DFT results

Q: What does r²SCAN give for W substituting for Al at the Σ5 (210)[001] symmetric tilt grain boundary in L12 Al3Sc (substituting for Al 1.9 Å from the boundary plane, one solute atom per 1.12 nm²) (remark: not checked against measurements)?
A: The energy of the segregated solute minus that of the solute on a substitutional site in bulk Al3Sc is -0.85 eV.

Task: estimate the r²SCAN result for P substituting for Sc at the coincidence interface of Al3Sc(111) with Ti-terminated TiN(111) (solute in place of Sc, 3.0 Å away from the interface plane, areal density one solute per 0.87 nm², 1:4 cell matching, rotation angle 0°, TiN in-plane strains of -3.4% and -3.4%) (remark: not checked against measurements; an idealized interface, with no sites tried inside the TiN; the solute relaxes over 1 Å off that site).
Answer: energy of the segregated solute minus that of the solute on a substitutional site in bulk Al3Sc -0.16 eV